DFT results

formula	space group	theory	result
NbO6PbSrTi	I-4, #82	DFT (LDA)	density 7.248 g/cm³; mean distance to the nearest neighbour 2.098 Å; lattice constant a 5.548 Å; lattice constant c 7.913 Å; mean distance from the Nb site to its 6 nearest neighbours 1.990 Å
IrCu3	I4/mmm	DFT (PBEsol)	density 13.06 g/cm³; mean distance to the nearest neighbour 2.574 Å; lattice constant a 3.674 Å; lattice constant c 7.210 Å; mean distance from the Ir site to its 12 nearest neighbours 2.582 Å
Cd2Ge2Y	P-3m1, #164	DFT (PBE)	density 6.430 g/cm³; mean distance to the nearest neighbour 2.785 Å; lattice constant a 4.443 Å; lattice constant c 6.934 Å; mean distance from the Cd site to its 4 nearest neighbours 2.775 Å
Al2O6SrZr	Imm2, #44	DFT (PBEsol)	density 5.309 g/cm³; mean distance to the nearest neighbour 1.955 Å; lattice constant a 5.301 Å; lattice constant b 7.422 Å; lattice constant c 5.227 Å; mean distance from the Sr site to its 12 nearest neighbours 2.666 Å